Simulation summary

crystal & symmetry & case & theory & remark & result \\
\hline
Pd₅CdAs & P4/mmm, No. 123 & geometry optimized at the r²SCAN level & r²SCAN + SOC + Boltzmann transport with a constant mean free path & the same calculation in r2SCAN missed its lab check; a component's sign depends on the scattering that is assumed & ordinary Hall coefficient R0 at 295 K in a weak field parallel to a (negative for electron-like carriers) 3.74 ×10⁻¹⁰ m³/C; ordinary part of the weak-field Hall coefficient at 295 K for H//c (RH < 0 if electron-like) 0.178 ×10⁻¹⁰ m³/C; orientationally averaged weak-field ordinary Hall coefficient at 295 K 2.55 ×10⁻¹⁰ m³/C \\
polar Pca2₁ Hf₀.₅Zr₀.₅O₂ containing Ba on 3.12% of cation sites together with compensating O-site vacancies on 1.56% of O sites & - & fully relaxed at zero stress, one Zr₁₆Hf₁₅BaO₆₃ special quasirandom structure, uniform switching path that exchanges the polar and spacer layers & r2SCAN & not checked against measurements & energy barrier for polarization reversal 61.9 meV per formula unit; ΔE between final and initial polarization states, E_final − E_initial, with dopants kept on their original sites 24.7 meV per formula unit; Ps along c (ΔP/2) 46.8 μC/cm² \\
amorphous In-Ga oxide (In:Ga = 3:1) & - & O atom (bonded to 3 In and 1 Ga; 2.77 Å from the defect) at an O vacancy (charge 0; the missing O was bonded to 4 In; nearest metals In at 1.8 Å, In at 2.2 Å, In at 2.3 Å, In at 2.4 Å and Ga at 3.6 Å) & r2SCAN & not checked against measurements; a learned potential made the glass; with the core hole its sign may differ & initial-state O 1s core-level binding energy shift relative to the O average in the defect-free film -0.12 eV; initial-state contribution to the O 1s binding energy shift, referenced to the same atom with no defect present -0.33 eV \\
amorphous gallium-zinc oxide (1:2 Ga:Zn) & - & O atom (bonded to 1 Ga and 2 Zn; 3.15 Å from the defect) at an O vacancy holding one H (charge -1; as H on metal; the missing O was bonded to 1 Ga and 3 Zn; nearest metals Zn at 1.5 Å, Zn at 1.6 Å, Zn at 1.8 Å, Zn at 2.0 Å and Zn at 3.3 Å) & HSE06 on r²SCAN geometries & such values missed their lab check; a learned potential made the glass; metals trap two of the electrons, and in HSE06 such forms are almost never as stable as charge +1; the sign means little, as η is near 1 & ¹⁷O quadrupolar coupling constant C_Q -4.43 MHz \\
Al–ligand bond cleavage on Al-terminated Al₃Ta(110) (Al(N(CH₃)₂)I* → AlI* + N(CH₃)₂*) & - & - & r²SCAN+rVV10//rev-vdW-DF2 & this method puts whole depositions too far uphill; the surface itself rearranges & reaction energy E_rxn, non-interacting separate adsorbates 0.78 eV \\
bare W(110) & - & reaction HfCp(OMe)3 → C8H13HfO3* + H* (by C-H scission; HfCp(OMe)3 = (cyclopentadienyl)trimethoxohafnium) at a full inhibitor layer of acetic acid (bound by AcOH → C2H3O2* + ½ H2; 7.4 per nm²), less one molecule per cell,, 1.48 nm² cell & r²SCAN+rVV10 & - & reacting C···H separation at the transition state 1.82 angstrom; reacting H···W separation at the transition state 1.82 angstrom; reacting C···W separation at the transition state 2.61 angstrom \\
a-Ta₂O₅ with OH coverage of 4.7 nm⁻² & - & Cl atom (in Cl2HHfO; bonded to Hf; accepting an H bond from O; one of 2 alike) of the adsorbed product of the step O-HfCl3* + H2O → O-HfCl2(OH)* + HCl (earlier: HfCl4 binds at O-H and loses Cl as HCl), 0.79 nm⁻² coverage & PBEsol ΔSCF on r²SCAN+rVV10 geometries & not checked against measurements; one small patch, and a learned potential made the glass; the surface is metastable, as it has a lower form; the product may have lower forms & Cl 2p3/2 CLS vs. Hf-bonded Cl in gas-phase HfCl₄ -3.04 eV \\
hydroxylated α-cristobalite SiO₂(101) with 4.9 OH/nm² as single silanols & - & ordered monolayer of the silanetriol C11H24O3Si (O-H* + R-Si(OH)3 → O-Si(OH)2R* + H2O, R = undec-10-enyl), coverage 4.9 molecules nm⁻², 2 per surface cell & rev-vdW-DF2 & this kind of calculation missed its lab check; such changes were mostly too negative; the silanes aren't cross-linked & work function change upon coating (vacuum level shift, no band bending) 0.26 eV \\